First-principles data

formula & case & functional & remark & result \\
\hline
a-Ga-Zn-O (cation ratio Ga:Zn = 1:5) & Zn atom (bonded to 5 O; 3.14 Å from the defect) at an O vacancy holding one H (charge +1; as H on metal; the missing O was bonded to 4 Zn; nearest metals Zn at 1.9 Å, Zn at 2.0 Å, Zn at 2.0 Å, Zn at 2.4 Å and Zn at 3.1 Å) & DFT-r2SCAN & such values missed their lab check; a learned potential made the glass & quadrupole coupling C_Q of ⁶⁷Zn -17.5 MHz; field-gradient asymmetry η 0.08 \\
amorphous In-Ga oxide (In:Ga = 1:2) & Ga atom (with a share of the trapped electrons; neighbours O at 1.85, 1.88 and 1.88 Å; nearest metal In at 2.54 Å; 2.83 Å from the defect) at an O vacancy holding one H (charge -1; as H on metal; the missing O was bonded to 3 In and 1 Ga; nearest metals Ga at 1.8 Å, In at 2.2 Å, In at 2.4 Å, In at 2.7 Å and Ga at 2.8 Å) & HSE06 on r2SCAN geometries & such values missed their lab check; a learned potential made the glass; metals trap two of the electrons, and in HSE06 such forms are almost never as stable as charge +1; includes a lasting rearrangement of the glass & quadrupole coupling C_Q of ⁷¹Ga -13.9 MHz; field-gradient asymmetry η 0.69 \\